We ran r2SCAN+rVV10 on a top Sc atom (originally bonded to 5 F) carrying 2 NMe3 on ScF3(100) (5-fold-coordinated site) (periodic surface cell, 1.62 nm² in area) (remark: a state may be metastable; includes a rearrangement of the surface) and found that its Bader charge of the Sc atom is 2.16 e, its total net charge on the ligands (Bader) is 0.27 e, its Sc atom outward displacement is 2.04 Å, its shortest bond distance from the Sc atom to the surface is 2.03 Å and its remaining surface coordination of the Sc atom, ligands excluded is 3.